Calculated properties

Crystal  Symmetry  System  Method  Volume per atom [Å³/atom]
Al3PAs2  I-4m2  uniaxial strain ∥ [100]: -1.5%  RPBE  23
Cr8Mn15B6  Fm-3m  -  GGA-PBE  10
Ti6AlSb  P-6m2  P = 7.5 GPa  r²SCAN  16
HfZrTiN3  C2  -  r²SCAN  11